LiCuAu2 [P4/mmm, no. 123] / r2SCAN / EFG Vzz (Au): -14.0 ×10²¹ V/m²
Sr4Mg3Ir2 [C2/m, no. 12] / r2SCAN / EFG Vzz (Ir): 12.2 ×10²¹ V/m² / asymmetry parameter of the electric field gradient at Ir: 0.92 / magnitude of e²qQ/h at the Ir site: 241 MHz / maximum iridium nuclear quadrupole resonance (NQR) frequency: 136 MHz